Computed values

| formula | space group | functional | result |
|---|---|---|---|
| LuCr2Ga4(301) surface | I4/mmm, tetragonal | DFT (r2SCAN) | specific surface energy 1.16 J/m^2 |
| Y2ScNi2Bi5 | P2_1/m, monoclinic | r2SCAN+rVV10 | ΔE_f -0.61 eV atom⁻¹ |
| Sn3BN5 | Pbam, orthorhombic | DFT (r2SCAN) | magnetization M 0.00 μB/atom |
| Cd3IrO6 | R-3, rhombohedral | hybrid DFT (HSE06) | calculated smallest valence-to-conduction band separation at the same k-point 1.66 eV |